r²SCAN run on O vacancy with added H and F near the interface of SiO2 on the polar faces of 4H-SiC, 0.9 Å deep in amorphous SiO₂ measured from interface 1, SiO₂ on the (0001) Si face of 4H-SiC (remark: one site in one model; not checked against measurements) finished: energy released on binding free H and F atoms, with the system held at charge +2 throughout = 8.91 eV, energy released on binding free H and F atoms, with the system held at charge +1 throughout = 7.35 eV, binding energy (positive if bound) relative to a free H atom and a free F atom (Fermi level at the VBM of 4H-SiC) = 8.65 eV